Computed values

beta-Si3N4 (10-10) (clean surface), surface N atom (bonded to 2 Si, and to Si of the adsorbate; level with the adsorbate-free surface's top heavy atom) beside reacted SiH4 (split into SiH3 (on N) and H (on Si)), adsorbate coverage of 0.76 per nm² / PBEsol ΔSCF on r²SCAN+rVV10 geometries (remark: its lab check passed, but had no case like this; other products may be lower) / core-level N 1s binding energy (from the vacuum level of the adsorbate-free surface, calibrated to one measured line): 403.22 eV / core-level N 1s binding-energy shift (relative to the substrate's own line): -0.44 eV
clean (10-10)-oriented GaN surface, surface N atom (bonded to H and 3 Ga; level with the adsorbate-free surface's top heavy atom) beside reacted hexafluoroacetylacetone (enol) (split into C5HF6O2 (on Ga and N) and H (on N)), adsorbate coverage of 1.01 per nm² / r²SCAN ΔSCF on r²SCAN+rVV10 geometries (remark: its lab check passed, but had no case like this; other products may be lower) / core-level N 1s binding energy (from the vacuum level of the adsorbate-free surface, calibrated to one measured line): 403.05 eV / core-level N 1s binding-energy shift (relative to the substrate's own line): 1.26 eV / initial-state part of the N 1s shift (relative to the substrate's own line): 0.63 eV / final-state (screening) part of the N 1s shift (relative to the substrate's own line): 0.63 eV
bare Ir(111), N atom (bonded to 2 C and W, and to Ir of the surface; one of 2 alike) of intact adsorbed W(NtBu)2(NMe2)2, coverage 0.63 per nm² / r²SCAN ΔSCF on r²SCAN+rVV10 geometries (remark: its lab check passed, but had no case like this) / core-level N 1s binding energy (from the Fermi level, calibrated to one measured line): 398.29 eV
hydroxylated (-111) face of monoclinic-phase ZrO2 bearing 4.5 bridging OH groups per square nanometer, N atom (in C7H12NZr; bonded to 2 C and Zr, and to Zr of the surface) of the adsorbed product of the step O-Zr(C5H5)(NMe2)2* → O-ZrH(C5H5)(NMe2)* + MeN=CH2 (earlier: ZrCp(NMe2)3 binds at O-H and loses NMe2 as HNMe2), adsorbate coverage of 0.75 per nm² / r²SCAN ΔSCF on r²SCAN+rVV10 geometries (remark: its lab check passed, but had no case like this; the product may have lower forms) / core-level N 1s binding energy (from the vacuum level of the adsorbate-free surface, calibrated to one measured line): 402.57 eV